We ran spin-polarized r²SCAN+rVV10 on geometries relaxed without spin on the short-circuited RuO$_{2}$(100)/Pca2_1-Hf$_{0.5}$Zr$_{0.5}$O$_{2}$(001)/RuO$_{2}$(100) heterostructure with each electrode terminated by its O plane (8 cation planes thick, ordered alloy, rutile RuO2 strained to fit the film, abrupt single-domain model, polarization counted from cubic fluorite, with 1/2 O removed and 1/2 F added for each outermost cation at its top interface, polarized toward the top interface) (remark: not checked against measurements; an electrode reconstructed; an energy is sensitive to spin; the reference film became distorted at an interface; includes any change in the interface's reconstruction) and found that its energy change from the stoichiometric interface (relative to O2 and F2 at 0 K, uncorrected) is -1.26 eV per O replaced.
We ran RPBE on r²SCAN+rVV10 geometries on the short-circuited TiN(111)/Pca2_1-Hf$_{0.5}$Zr$_{0.5}$O$_{2}$(001)/TiN(111) heterostructure with each electrode terminated by its Ti plane (8 cation planes thick, ordered alloy, rock-salt TiN strained to fit the film, abrupt single-domain model, polarization counted from cubic fluorite, with 1/2 O removed and 1/2 F added for each outermost cation at its top interface, polarized toward the top interface) (remark: not checked against measurements; the reference film became distorted at an interface; includes any change in the interface's reconstruction) and found that its energy change from the stoichiometric interface (relative to O2 and F2 at 0 K, uncorrected) is 0.47 eV per O replaced.